{"compound": "VMo2PtTe8", "space_group": "P2/m", "method": "r²SCAN+rVV10", "density [g/cm³]": 7.584, "mean distance to the nearest neighbour [Å]": 2.722, "lattice constant a [Å]": 6.377, "lattice constant b [Å]": 3.674, "lattice constant c [Å]": 13.63, "β of the conventional cell [°]": 90.31}
{"compound": "Mn2FeGe3", "space_group": "Cmmm", "method": "DFT (PBEsol)", "density [g/cm³]": 7.440, "mean distance to the nearest neighbour [Å]": 2.462, "lattice constant a [Å]": 5.014, "lattice constant b [Å]": 8.538, "lattice constant c [Å]": 3.999, "mean distance from the Ge site to its 6 nearest neighbours [Å]": 2.470}
{"compound": "hexagonal Sn3Se4Te2", "space_group": "P-6m2", "method": "r²SCAN+D3(BJ)", "density [g/cm³]": 6.008, "mean distance to the nearest neighbour [Å]": 2.790, "lattice constant a [Å]": 4.074, "lattice constant c [Å]": 17.83, "mean distance from the Sn site to its 6 nearest neighbours [Å]": 2.938}
{"compound": "monoclinic Ga3SbN2As2", "space_group": "Pm", "method": "DFT (r2SCAN)", "density [g/cm³]": 5.476, "mean distance to the nearest neighbour [Å]": 2.087, "lattice constant a [Å]": 4.594, "lattice constant b [Å]": 3.603, "lattice constant c [Å]": 9.332, "β of the conventional cell [°]": 92.63}